Simulation summary

At the HSE06@PBE level, ordered Ga0.6Al0.4Sb (Imm2) shows a calculated smallest direct gap of 1.137 eV. Measurements on Ga0.6Al0.4Sb (alloy, F-43m) find a band gap of 1.16 eV (300 K, cast ingot, p-type 8.6e17 to 2.8e18 cm-3, optical).
According to LDA, a (010)-oriented Ca4PAsI2 surface (C2/m) (6.5 Å film) has a calculated smallest direct gap of 0.657 eV.